crystal	symmetry	case	functional	lowest optical phonon at the zone centre (negative if imaginary) [cm⁻¹]
α-lithium aluminum oxide	R-3m	uniaxial [1-100] strain of +1.6%	rigid-ion Morse (force field)	279.7